At the r²SCAN+U+rVV10 level, In2CrF5 (P-1, #2) shows a heat of formation of -2.45 eV per atom.

According to r²SCAN+rVV10, AgBiTeSe (P63mc, #186) has a heat of formation of -0.23 eV per atom.

At the r²SCAN+rVV10 level, WMoSe3S (P-6m2) shows a heat of formation of -0.75 eV per atom.

According to r2SCAN meta-GGA, Zr6Ni7Al16 (Fm-3m, #225) has a heat of formation of -0.68 eV per atom.

According to r²SCAN+rVV10, Ba2Cu2ThSe5 (C2/m, #12) has a heat of formation of -1.68 eV per atom.

At the r²SCAN+rVV10 level, SrCaZnSbAs (Cmc21, #36) shows a heat of formation of -1.11 eV per atom.

At the r2SCAN meta-GGA level, Sr2SmCu2GaO7 (Ima2) shows a heat of formation of -2.35 eV per atom.

At the r2SCAN meta-GGA level, Ba3Nb6Si4O26 (P-62m, #189) shows a heat of formation of -3.10 eV per atom.

According to r²SCAN+rVV10, Sr2Bi2O2Te3 (C2/m, #12) has a heat of formation of -1.55 eV per atom.

At the r2SCAN meta-GGA level, Ag2SiS3 (Cmc21, #36) shows a heat of formation of -0.46 eV per atom.

At the r²SCAN+rVV10 level, CuInSiSe4 (I-4, #82) shows a heat of formation of -0.53 eV per atom.

At the r2SCAN meta-GGA level, Ag5VS4F2 (Amm2, #38) shows a heat of formation of -0.71 eV per atom.

According to r²SCAN+rVV10, BaSrTiS4 (P21/m, #11) has a heat of formation of -2.10 eV per atom.

At the r2SCAN meta-GGA level, Sr3Y(BO3)3 (R-3) shows a heat of formation of -3.18 eV per atom.

According to r2SCAN meta-GGA, tetragonal V2O(PO4) has a heat of formation of -2.54 eV per atom.

According to r2SCAN meta-GGA, Ba3LaRhO6 (R-3c, #167) has a heat of formation of -2.69 eV per atom.